Calculations on Sn6Ge in P4_2/ncm with HSE06 yield a calculated smallest direct band-gap energy Eg,dir of 0.48 eV.

With r2SCAN, we obtain for Zn2GeS2 in Imm2 a calculated smallest direct band-gap energy Eg,dir of 0.66 eV.

Calculations on Pd6TeO8 in Fm-3m with HSE06 yield a calculated smallest direct band-gap energy Eg,dir of 1.43 eV.

With HSE06, we obtain for Au3AsS3 in R3c a calculated smallest direct band-gap energy Eg,dir of 2.52 eV.

Calculations on rutile tin dioxide in P4_2/mnm with r2SCAN yield a calculated smallest direct band-gap energy Eg,dir of 1.77 eV. When it is measured, the band gap is 3.5 eV (n-type electrode).

Calculations on Tm3Ag3Sb4 in I-43d with HSE06 (remark: 4f levels left out) yield a calculated smallest direct band-gap energy Eg,dir of 1.18 eV and a calculated band gap in the presence of spin-orbit coupling of 0.89 eV.

With HSE06, we obtain for Ba3LaAlSiO8 in Pc a calculated smallest direct band-gap energy Eg,dir of 6.00 eV and a calculated band gap in the presence of spin-orbit coupling of 5.95 eV.

Calculations on Sr9Y2O12 in P-3m1 with HSE06 yield a calculated smallest direct band-gap energy Eg,dir of 4.91 eV.

With HSE06, we obtain for KIn4(PF6)4Br in I4 a calculated smallest direct band-gap energy Eg,dir of 5.01 eV.

Calculations on Al3AsS6 in P6_3 with HSE06 yield a calculated smallest direct band-gap energy Eg,dir of 3.61 eV.

Calculations on silver hexathiohypodiphosphate in P2_1/c with r2SCAN yield a calculated smallest direct band-gap energy Eg,dir of 2.34 eV.

Calculations on half-Heusler LiAlSi with r2SCAN yield a calculated smallest direct band-gap energy Eg,dir of 2.23 eV.

Calculations on Sm2Gd2Cu2TiO10 in P2_1/c with r2SCAN+U (remark: 4f levels left out) yield a calculated smallest direct band-gap energy Eg,dir of 1.81 eV.

Calculations on Ru2ZrGe in Fm-3m with HSE06 yield a calculated smallest direct band-gap energy Eg,dir of 0.70 eV.

Calculations on Na2InHf2N4F in R-3m with HSE06 yield a calculated smallest direct band-gap energy Eg,dir of 3.94 eV, a theoretical density of 7.83 g/cm3 and an energy above the convex hull of competing phases of 77 meV/atom.

With HSE06, we obtain for Ba3Lu2YInO9 in R3 a calculated smallest direct band-gap energy Eg,dir of 4.85 eV.

With HSE06, we obtain for Pb2YAgTe4 in Cmmm a calculated smallest direct band-gap energy Eg,dir of 1.36 eV.

With HSE06, we obtain for Th(CN2)2 in Fddd a calculated smallest direct band-gap energy Eg,dir of 4.56 eV.

With HSE06, we obtain for Li5Zn2Ni3In5O15 in C2 a calculated smallest direct band-gap energy Eg,dir of 3.37 eV.

Calculations on ordered Mg0.5Zn0.5Br2 in P2_1/c with HSE06 yield a calculated smallest direct band-gap energy Eg,dir of 4.78 eV.

Calculations on Li3Y2AlN4 in P-3m1 with HSE06 yield a calculated smallest direct band-gap energy Eg,dir of 2.56 eV.

With HSE06, we obtain for ordered Sn0.5Ge0.5Te in R3m a calculated smallest direct band-gap energy Eg,dir of 0.66 eV.

With HSE06, we obtain for Zn2AuInSn2Te8 in P222 a calculated smallest direct band-gap energy Eg,dir of 0.49 eV.

Calculations on Ba6Gd2Te3O18 in P-3 with HSE06 yield a calculated smallest direct band-gap energy Eg,dir of 4.61 eV.